Computed values

We ran PBEsol ΔSCF on r²SCAN+rVV10 geometries on a surface W atom (bonded to 10 W, and to Si and I of the adsorbate; 0.1 Å above the adsorbate-free surface's top heavy atom; one of 2 alike) beside reacted SiI4 (split into Si (on W) and 4 × I (on W)) on pristine tungsten (110) substrate (coverage = 0.88/nm2) (remark: its lab check passed, but had no case like this; other products may be lower) and found that its W 4f7/2 binding energy (referenced to the Fermi level, calibrated to one measured line) is 31.21 eV and its W 4f7/2 CLS relative to the substrate component is -0.18 eV.